We ran r²SCAN+D3(BJ) on monoclinic WScMgCaO6 (Cm, monoclinic) and found that its volume per atom is 11.5 Å³/atom.